- Cu3In3O8 (P21/c): DFT-r2SCAN separation of the two highest valence bands in the VBM spin channel 0.00 eV
- F5GaMn (Immm, No. 71): r2SCAN+U magnetic moment per atom 0.00 μB per atom
- AgCrTi2 (P4/mmm, No. 123): DFT-r2SCAN magnetic moment per atom 0.24 μB per atom
- InIr5Nb4 (P4/mmm, No. 123): DFT-r2SCAN avg. Bader vol. (Nb) 12.6 Å³, avg. Bader vol. (Ir) 19.2 Å³, avg. Bader vol. (In) 14.2 Å³
- Au6Pd (R-3m, No. 166): DFT-r2SCAN mean Bader effective charge Q_B of Pd 0.09 e, mean Bader effective charge Q_B of Au -0.02 e
- KLiNpTe3 (P21/m): r2SCAN+rVV10 electron effective mass for density of states calculations 8.6 mₑ, 300 K effective density of conduction-band states N_C 6.4e+20 per cm³, energy distance to the next-lowest conduction band with the same spin orientation 0.03 eV, hole mass 2.4 mₑ, effective hole mass for density of states calculations 5.1 mₑ, valence band effective density of states N_v at room temperature 2.9e+20 per cm³
- Zr3Te2 (I4/mmm): r2SCAN+rVV10 zz component of the Te electric-field-gradient tensor in its principal axis system 5.75 ×10²¹ V/m², asymmetry parameter of the electric field gradient at Te 0.00
- La4NiO8 (Cmmm, No. 65): r2SCAN+U mean Bader effective charge Q_B of La 2.11 e, mean Bader effective charge Q_B of Ni 1.44 e, mean Bader effective charge Q_B of O -1.24 e
- AmBa3MnS6 (R-3c, No. 167): r2SCAN+rVV10 density of states at the Fermi level with spin-orbit coupling 0.63 per eV per atom
- LiSr2NH2 (Pnma): DFT-r2SCAN ratio of bulk to shear moduli (K/G) 1.62, longitudinal sound velocity 4.44 km/s, shear wave velocity 2.58 km/s, Debye-averaged speed of sound 2.86 km/s, Debye temp. 333 K, minimum lattice contribution to the thermal conductivity 0.82 W m⁻¹ K⁻¹
- Ce2Ge4IrPd (Amm2, No. 38): DFT-r2SCAN n(Pd 4d) per atom summed over filled states 9.2, occupied Pd 4d band center relative to the Fermi level -3.97 eV, n(Ge 4s) per atom summed over filled states 1.4, occupied Ge 4s band center relative to the Fermi level -8.93 eV, n(Ge 4p) per atom summed over filled states 2.7, occupied Ge 4p band center relative to the Fermi level -3.21 eV
- LiNb3O8 (Cm): DFT-r2SCAN pressure coefficient of the band gap dE_g/dP 21.4 meV/GPa, calculated bandgap volume deformation potential α_V -2.58 eV, calculated volume deformation potential of the minimum direct band gap -2.89 eV, bulk modulus B 120 GPa
- ordered NaGa0.5Al0.5Te2 (I-4, No. 82): r2SCAN+rVV10 shifted to the HSE06 gap n(0) 2.45, optical dielectric constant 6.02, n(589 nm) 2.68, zero-frequency electronic birefringence Δn(0) 0.092, optical birefringence at 589 nm 0.074, direct-transition absorption onset at α = 1 × 10⁴ cm⁻¹ 2.86 eV
- Ga2LaRh (Cmmm, No. 65): DFT-r2SCAN ε′(633 nm) -3.0, imaginary dielectric function ε_2(633 nm) 14
- Ag8Ca3Zn3 (Immm, No. 71): DFT-r2SCAN interband part of Im ε(ω) at a photon energy of 3 eV 3.1, interband part of Im ε(ω) at a photon energy of 5 eV 3.8
- HfRuTi2 (Immm, No. 71): DFT-r2SCAN reflectance (λ = 450 nm) 56 %, reflectance (λ = 550 nm) 56 %, reflectance (λ = 633 nm) 57 %, reflectance (λ = 650 nm) 58 %